At the PBEsol level, Ca incorporated on the Ba sublattice (CaBa) in BaZn5 (space group Cmcm) (1 out of 4) shows a near-Fermi-level density of states (DOS, window half-width ≈ 0.4 eV) of 0.384 states/eV per atom.
At the r2SCAN level, LaZrSi (space group P4/nmm) shows a near-Fermi-level density of states (DOS, window half-width ≈ 0.4 eV) of 1.096 states/eV per atom.